First-principles data

According to r²SCAN+U, orthorhombic CeFeO3 has a D_calc of 6.77 g cm⁻³ and a formation energy with respect to competing phases of 51 meV atom⁻¹. As measured, it has a density of 6.827 g/cm³ (perovskite, from unit-cell volume).
At the r²SCAN+rVV10 level, Rb2Ga7Te [R-3m] shows a D_calc of 4.53 g cm⁻³, a formation energy with respect to competing phases of 18 meV atom⁻¹, a cohesive energy (E_coh) of 2.89 eV atom⁻¹ and a DOS at E_F of 0.20 per eV per atom.
According to r2SCAN, Pt6TiV3Te3Se9S8 [P3] has a D_calc of 6.56 g cm⁻³, a formation energy with respect to competing phases of 33 meV atom⁻¹, a cohesive energy (E_coh) of 4.22 eV atom⁻¹ and a DOS at E_F of 0.19 per eV per atom.
According to r²SCAN+rVV10, SrCu2GeSe4 [I222] has a D_calc of 5.34 g cm⁻³, a formation energy with respect to competing phases of 61 meV atom⁻¹ and a cohesive energy (E_coh) of 3.89 eV atom⁻¹. In experiments on SrCu2GeSe4 (orthorhombic, Ama2), the density is 5.279 g/cm³ (single crystal, from X-ray cell).
At the r²SCAN+rVV10 level, Zr4Ni4SnGe3 [P-43m] shows a D_calc of 7.54 g cm⁻³, a formation energy with respect to competing phases of 22 meV atom⁻¹ and a cohesive energy (E_coh) of 5.74 eV atom⁻¹.
According to r²SCAN+rVV10, LiGaSe2 (lithium gallium selenide) [P3m1] has a D_calc of 4.25 g cm⁻³ and a cohesive energy (E_coh) of 3.44 eV atom⁻¹. As measured, LiGaSe2 (Pna21) has a density of 4.24 g/cm³ (single crystal, calculated from X-ray cell).
At the r²SCAN+rVV10 level, K4ZnSe3 [P21/m] shows a D_calc of 2.90 g cm⁻³, a formation energy with respect to competing phases of 40 meV atom⁻¹ and a cohesive energy (E_coh) of 2.91 eV atom⁻¹.
At the r2SCAN level, Be2GaPN4 [Pnma] shows a D_calc of 4.18 g cm⁻³, a formation energy with respect to competing phases of 9 meV atom⁻¹ and a cohesive energy (E_coh) of 5.17 eV atom⁻¹.
According to r2SCAN, AcRhO3 [Pnma] has a D_calc of 9.56 g cm⁻³, a formation energy with respect to competing phases of -81 meV atom⁻¹ and a cohesive energy (E_coh) of 5.84 eV atom⁻¹.
According to r²SCAN+rVV10, K4MnNb2Te8 [P-1] has a D_calc of 4.15 g cm⁻³, a formation energy with respect to competing phases of 82 meV atom⁻¹ and a cohesive energy (E_coh) of 3.49 eV atom⁻¹.
According to r2SCAN, Sc2MgCu2 [P4/mbm] has a D_calc of 4.40 g cm⁻³, a formation energy with respect to competing phases of -6 meV atom⁻¹, a cohesive energy (E_coh) of 3.74 eV atom⁻¹ and a DOS at E_F of 1.01 per eV per atom.
At the r2SCAN level, CuAuBe4 [F-43m] shows a D_calc of 8.38 g cm⁻³, a cohesive energy (E_coh) of 3.92 eV atom⁻¹ and a DOS at E_F of 0.127 per eV per atom.